Calculated properties

formula, system, functional, remark, result
α-cristobalite SiO2(101) with 4.9 single silanols per nm², "C atom (bonded to 3 H and 2 Al) of intact adsorbed Al2Me6, coverage 0.61 per nm²", HSE06 ΔSCF on r2SCAN+rVV10 geometries, "its lab check passed, but had no case like this; partly dissociated, with a bond stretched by over 18%", binding energy Eb of the carbon 1s level with respect to the vacuum level of the surface without adsorbates (calibrated to one measured line) 289.40 eV
Ir(111) (clean surface), "C atom (in C2H6N; bonded to 3 H and N; one of 2 alike) of reacted ZrCp(NMe2)3 (split into C9H17N2Zr (on Ir) and C2H6N (on Ir)), surface coverage 0.98 nm⁻²", RPBE ΔSCF on r2SCAN+rVV10 geometries, "its lab check passed, but had no case like this; other products may be lower", "C 1s BE (vs. EF, one-point calibration to experiment) 285.06 eV"